DFT results

formula & space group & system & functional & result \\
\hline
Mg$_{4}$SiGe$_{3}$P$_{2}$As$_{6}$ & P1 & under uniaxial strain of +0.75% in the [001] direction & PET-OMat-S (machine-learned potential) & average volume per atom 24 Å³ per atom \\
PbCdSe2 & P63mc & -4.5% uniaxial strain along [11-20] & LDA & computed lowest direct bandgap 0.866 eV \\
InCrBF$_{6}$ & P1 & ↑↑↓ spin order & r2SCAN & magnetization M 0.1 μ_B/atom \\
Ti$_{2}$RuAl$_{2}$ & R3m & - & PBEsol & DOS near E$_{F}$ (about ±0.2 eV) 0.740 states/eV per atom \\
ordered Sr$_{0.8}$Ba$_{0.2}$O & I4/m & - & B1WC & average volume per atom 18 Å³ per atom \\
Mg$_{3}$Zn$_{2}$CdS$_{3}$Se$_{3}$ & Cm & - & PBEsol & heat of formation -1.0 eV atom⁻¹ \\
tripotassium hexafluoroaluminate (K$_{3}$AlF$_{6}$) & R-3 & - & r2SCAN & relative total energy (Fm-3m phase taken as zero) -12.88 meV per atom \\
Zr4S2Se5Te & P3m1 & - & LDA & DOS near E$_{F}$ (about ±0.4 eV) 0.217 states/eV per atom \\